Calculated properties

crystal, symmetry, system, theory, remark, result
orthorhombic tantalum platinum silicide (TaPtSi), Pnma, "+1.5% biaxial strain in the (001) plane, other dimensions held", r²SCAN, doubtful, E_strained − E_unstrained 10.89 meV per atom
trigonal intermetallic Au₄Ga₃Bi₃, P3m1, -1% biaxial strain in the (0001) plane, HSE, -, mean atomic volume 23.3 Å³/atom
cubic perovskite SrNbO3, Pm-3m, -1% biaxial strain in the (001) plane, TPSS, -, mean density of states in a window of roughly ±0.2 eV centred on EF 0.236 states/eV per atom
monoclinic Li₂MgZrSeS₃, Pm, -, GGA-PBEsol, -, bulk modulus 54 GPa
MnRuRhGa, R3m, at 12 GPa, MACE-MPA-0 (machine-learned potential), -, mean atomic volume 13.2 Å³/atom
cubic sodium calcium tantalum oxide (NaCa₄Ta₃O₁₂), Im-3m, -, MACE-MPA-0 (machine-learned potential), -, bulk modulus 135 GPa
HfFe5, F-43m, -1% biaxial strain in the (001) plane, PET-OMat-S (machine-learned potential), -, E_strained − E_unstrained 1.993 meV per atom; ⟨σ∥⟩ (tension positive) -2.498 GPa
rhombohedral Pb₂SiC, R3m, at 0.5 GPa, HSE, -, computed band gap Eg 0.00 eV
Ga6P2AsSb3, P3m1, +1% biaxial strain in the (0001) plane, HSE, -, mean atomic volume 25.2 Å³/atom
tetragonal lanthanum scandium silicide (LaScSi), I4/mmm, -, PBEsol+SOC, -, mean density of states in a window of roughly ±0.2 eV centred on EF 1.245 states/eV per atom
tetragonal intermetallic TaZr₄W₅, P4/mmm, on the lattice of TaNb4W5, GGA-PBEsol, -, bulk modulus 252 GPa
tetragonal intermetallic MgGa₆Al, P4/mmm, at 10 GPa, r²SCAN, -, D_calc 6.306 g/cm3; mean nearest-neighbor separation 2.742 Å
anticotunnite Li₂O, -, -3% biaxial strain in the (100) plane, AM05, doubtful, directional harmonic mean hole mass ⟨1/mh*⟩⁻¹ 1.447 m_0
ZrSnSSe3, -, "sheet, +2% uniaxial strain in its plane, at right angles to a shortest lattice vector, other dimensions held", HSE, -, computed min. direct gap 1.394 eV
rhombohedral tin lead arsenide (SnPbAs₂), R3m, +3.6% shear strain between [11-20] and [1-100], rMS-RPBEl, -, computed band gap Eg 0.00 eV
tetragonal intermetallic Ta₃Co₂, I4/mmm, -, EAM (force field), -, mean atomic volume 15.2 Å³/atom
cubic rubidium nitride (Rb₃N), Pm-3m, -, DFT-LDA, -, mean atomic volume 45.9 Å³/atom
trigonal Ga₂InAs₂Sb, P3m1, -, PET-OMAD-S (machine-learned potential), -, formation energy from the elements -0.16 eV/atom
rhombohedral barium zirconium phosphide (BaZrP₂), R-3m, -, PET-MAD-S 1.6 (machine-learned potential), without LO-TO splitting, highest phonon wavenumber at q = 0 (without LO–TO splitting) 315 cm^-1
tetragonal intermetallic Pt₉AuSn₂, P4/mmm, -, HSE, -, mean atomic volume 16.0 Å³/atom
Cs2YScSe4, P-3m1, -, DD-r2SCANH, -, computed band gap Eg 2.92 eV
Zr2FeAl3, P63/mmc, -, HSE, not the ground state; doubtful, formation energy from the elements -0.49 eV/atom
monoclinic C₆H₉N₃S₂, P2₁, -, r2SCAN+D3(BJ), doubtful, electron effective mass m* 2.80 m_0
orthorhombic intermetallic AgCuAu₂Sn₂, Immm, -, WC, -, computed band gap Eg 0.00 eV